First-principles data

crystal, symmetry, system, theory, remark, result
orthorhombic BaSrCuO2F2, "Cmcm, orthorhombic", -, SevenNet-0 (machine-learned potential), -, softest optical mode frequency at q = 0 (negative if unstable) 91.93 1/cm
tetragonal ZrFeNi6, "P4/mmm, tetragonal", -, PBEsol, -, softest optical mode frequency at q = 0 (negative if unstable) 142.8 1/cm
orthorhombic PtCo3, "Imm2, orthorhombic", -, PBEsol, -, softest optical mode frequency at q = 0 (negative if unstable) 131.4 1/cm
monoclinic Ti4B2SnPb, "P2/m, monoclinic", -, HSE06, -, softest optical mode frequency at q = 0 (negative if unstable) 69.35 1/cm
InGaAlSb3, Cm, -, r2SCAN, -, softest optical mode frequency at q = 0 (negative if unstable) 50.01 1/cm
Ti2Cu2WRu3, P4mm, -, SevenNet-0 (machine-learned potential), -, softest optical mode frequency at q = 0 (negative if unstable) 64.30 1/cm
C10H8, P21/c, at 1.5 GPa, rVV10, -, softest optical mode frequency at q = 0 (negative if unstable) 73.86 1/cm
Pt3AlNi4, Pmm2, -, MACE-MPA-0 (machine-learned potential), -, softest optical mode frequency at q = 0 (negative if unstable) 47.32 1/cm
YCu2Ga2, P4/nmm, -, SevenNet-0 (machine-learned potential), -, softest optical mode frequency at q = 0 (negative if unstable) 51.92 1/cm
orthorhombic ordered Ba0.5Sr0.5Al2O2Se2, "C222, orthorhombic", -, MACE-MPA-0 (machine-learned potential), -, softest optical mode frequency at q = 0 (negative if unstable) -39.58 1/cm
cubic MgZr3As, "Pm-3m, cubic", -, vdW-DF-cx, -, softest optical mode frequency at q = 0 (negative if unstable) -78.47 1/cm
tetragonal Au4Sn3Sb, "I4/mmm, tetragonal", -, PET-OMat-S (machine-learned potential), -, softest optical mode frequency at q = 0 (negative if unstable) 12.13 1/cm
cubic NbRuCoIr, "F-43m, cubic", -, PET-OMat-S (machine-learned potential), -, softest optical mode frequency at q = 0 (negative if unstable) -53.72 1/cm
Sr2YScPd4Zn4, C2/m, -, PBEsol, -, softest optical mode frequency at q = 0 (negative if unstable) 37.24 1/cm
CaZnSe2, I-42d, -, PBEsol, -, softest optical mode frequency at q = 0 (negative if unstable) 55.68 1/cm; average ε_∞ 6.653; zero-frequency electronic refractive index (directional average) 2.579
rhombohedral Ba3Bi2, "R-3c, rhombohedral", -, MACE-MPA-0 (machine-learned potential), -, softest optical mode frequency at q = 0 (negative if unstable) 33.99 1/cm
tetragonal IrPtNiGa, "P4/nmm, tetragonal", -, PBEsol, -, softest optical mode frequency at q = 0 (negative if unstable) 76.40 1/cm
orthorhombic C2N2O, "Cmce, orthorhombic", -, r²SCAN+D4, -, softest optical mode frequency at q = 0 (negative if unstable) -54.00 1/cm; average ε_∞ 2.058; zero-frequency electronic refractive index (directional average) 1.435
tetragonal LaCu4Sn2, "I4/mcm, tetragonal", -, PBEsol, -, softest optical mode frequency at q = 0 (negative if unstable) 64.00 1/cm
Cs2BaZn2S4, C2/m, -, PBEsol, -, softest optical mode frequency at q = 0 (negative if unstable) 42.92 1/cm
cubic ScPtCuSn, "F-43m, cubic", -, PBEsol, -, softest optical mode frequency at q = 0 (negative if unstable) 84.65 1/cm
orthorhombic Lu2AuCu, "Pmc21, orthorhombic", -, PET-MAD-S 1.6 (machine-learned potential), -, softest optical mode frequency at q = 0 (negative if unstable) 57.67 1/cm
SnSiO3, P2/c, -, PBEsol, -, softest optical mode frequency at q = 0 (negative if unstable) 34.32 1/cm; average ε_∞ 4.018; zero-frequency electronic refractive index (directional average) 2.005
InAlSb2, R3m, -, r2SCAN, -, softest optical mode frequency at q = 0 (negative if unstable) 42.17 1/cm
In2SnP, P63/mmc, -, MACE-MPA-0 (machine-learned potential), -, softest optical mode frequency at q = 0 (negative if unstable) 27.96 1/cm
rhombohedral ScZr3Co8, "R3m, rhombohedral", -, MACE-MPA-0 (machine-learned potential), -, softest optical mode frequency at q = 0 (negative if unstable) 76.23 1/cm
rhombohedral MgTiH6, "R-3, rhombohedral", -, WC, -, softest optical mode frequency at q = 0 (negative if unstable) -1213 1/cm
cubic CsGa6, "Pm-3m, cubic", -, LDA, -, softest optical mode frequency at q = 0 (negative if unstable) 26.92 1/cm
Mo3Al4, I4/mmm, -, SevenNet-l3i5 (machine-learned potential), -, softest optical mode frequency at q = 0 (negative if unstable) 66.74 1/cm
tetragonal CrFe5Pd2, "I4/mmm, tetragonal", -, r2SCAN, doubtful, softest optical mode frequency at q = 0 (negative if unstable) 104.5 1/cm
tetragonal SrSc2ZrO6, "P4/mmm, tetragonal", -, SevenNet-0 (machine-learned potential), -, softest optical mode frequency at q = 0 (negative if unstable) -298.0 1/cm
orthorhombic BaNiSn2, "Cmcm, orthorhombic", -, r2SCAN, -, softest optical mode frequency at q = 0 (negative if unstable) 53.04 1/cm